According to the bands' velocities (r2SCAN, with PBEsol's spin-orbit correction), Mo₇Re₄RuAl₂ [No. 123] (spin-orbit: if heavy) has a ħω_p (r2SCAN, incl. any SOC correction) of 3.54 eV.
At the r2SCAN+rVV10 level, CdSbAs [No. 24] shows a density ρ of 6.19 g/cm³, a formation energy with respect to competing phases of 9 meV atom⁻¹ and a cohesive energy of 2.48 eV/atom.
At the r²SCAN level, DyTiNbO₆ [No. 14] shows a density ρ of 6.29 g/cm³ and a formation energy with respect to competing phases of 11 meV atom⁻¹.
According to G₀W₀@r2SCAN, with spin-orbit coupling where it matters, at 300 K, AlGeO₃ [No. 147] has a G0W0 hole density-of-states effective mass of 1.91 m₀.
At the r²SCAN level, MgTiAs₂O₈ [No. 35] shows a formation energy per atom of -2.06 eV/atom.
According to HSE, Pb₈S₁₁ [No. 5] has a calculated smallest valence-to-conduction band separation at the same k-point of 1.26 eV.
According to HSE, platinum disulfide [No. 186] has a calculated smallest valence-to-conduction band separation at the same k-point of 1.90 eV.
At the r²SCAN level, LaMgTaO₅ [No. 129] shows a static dielectric constant ε_0 of 10.0.
At the r2SCAN+U level, CaThV2O8 [I-4] shows a net magnetic moment μ of 0.00 μB per atom.
According to r2SCAN, from the optical spectrum, RbTe₂ [No. 139] has an intraband plasma frequency of 6.62 eV.
At the r²SCAN level, NaAlF4 [Cmcm] (remark: without LO-TO splitting) shows a highest-frequency Γ mode without LO–TO splitting of 689 cm^-1.
According to r²SCAN, Hf6NbN7 [R3m] has a density ρ of 13.03 g/cm³, a formation energy with respect to competing phases of 30 meV atom⁻¹, a cohesive energy of 7.39 eV/atom and a total DOS at the Fermi energy of 0.12 per eV per atom.
At the optB86b-vdW level, anti-CdI2-type dititanium oxide shows a net magnetic moment μ of 0.00 μB per atom.
At the HSE level, Tl₂HgS₂ [No. 2] shows a calculated band gap of 1.39 eV.
According to HSE, HfTe₂O₈ [No. 4] has a calculated smallest valence-to-conduction band separation at the same k-point of 3.05 eV.
At the r2SCAN+rVV10 level, the (111) Ba₂SnSbO₆ surface [No. 225] shows a vacuum work function of 2.75 eV.
According to r²SCAN, CaLaO2 [I41/amd] has a variation of reflectance R with polarisation at 633 nm of 11 points, an imaginary part of the interband dielectric function averaged over 800–2500 nm of 3.8, an average C_abs/V of a small sphere in water (λ = 700–1350 nm) of 11.8 μm² per μm³ and an average C_abs/V of a small sphere in water (λ = 400–700 nm) of 47.9 μm² per μm³.
At the r²SCAN level, SrCdO₂ [No. 62] shows an atomic volume of 15.1 A^3/atom.
According to PBEsol+DMFT at 600 K with no U on the anions, FeO [Ama2] (double counting: following, bands: pbesol, kelvin: 600, wavelength: 633) has an energy gap of the paramagnetic state in the DFT+DMFT calculation of optical properties of 0.3 eV, a DMFT reflectance at 633 nm of 13 %, an α(633 nm) from DMFT of 2.2 per μm, a DMFT absorption onset (α = 5 μm⁻¹) in the insulating state of 2.8 eV and a DMFT solar absorptance of a 200 nm film of 30 %.
According to r²SCAN, Ca₃Rh [No. 12] has an electrical resistivity due to phonon scattering at 300 K in the direction of highest conductivity, calculated with r²SCAN of 15.98 μΩ-cm, a r2SCAN electrical resistivity anisotropy ratio (max/min) of 1.49, a phonon contribution to the resistivity at 77 K (Ziman formula, r2SCAN meta-GGA) of 4.02 μΩ-cm, a r2SCAN relative temperature coefficient of the electron-phonon resistivity, d(ln ρ)/dT, at 300 K of 0.346 % per K, an electron transport lifetime τ_tr at 300 K (Drude model, r2SCAN) of 23.7 fs and a r2SCAN plasma frequency of 3.25 eV.
According to r2SCAN with independent particles and HSE06's gap, YTa₂O₅N [No. 7] (gap: HSE06, wavelength: 589, thickness: 500) has a spread of the absorption onset energy E_onset between polarisations of 0.11 eV, an optical absorption coefficient α at 589 nm of 0.00 per μm, a theoretical maximum solar cell efficiency for a film 500 nm thick of 0.0 %, a high-frequency dielectric constant ε_∞ in the independent-particle approximation of 5.05 and an Abbe coefficient of 25.9.
At the an optimally tuned hybrid (PBE-based) level, orthorhombic-I zirconia shows a tuned short-range Fock exchange fraction α of 24.8 % and a spatial spread of the Wannier orbital on which the hybrid functional is tuned of 1.10 Å².
At the Boltzmann equation in r2SCAN+rVV10 level, WMoTeSe3 [Pmn21] (temperature: 300) shows a direction-averaged lattice contribution to the thermal conductivity at 300 K from Boltzmann transport theory at the r2SCAN level of 23.01 W/mK, a r2SCAN BTE phonon thermal conductivity κ_ph in the direction of poorest heat conduction at 300 K of 2.33 W/mK, a ratio of maximum to minimum directional lattice thermal conductivity at 300 K from the Boltzmann transport equation with the r2SCAN functional of 15.85, an average phonon broadening relative to mode frequency at 300 K from the BTE with the r2SCAN functional of 0.29 % and a r2SCAN BTE coherent share of κ_lat at 300 K of 0.12 %.
According to r²SCAN, PtAl₃O₆H₂ [No. 164] has an energy width ΔE of the transparent range above the lowest plasmon resonance of 5.33 eV, a width of the hyperbolic energy window of 1.17 eV, a C*_ab of 9, a CIE 1976 lightness (L*) of 43, a color coordinate a* of 6 and a b* (yellowness/blueness) of -8.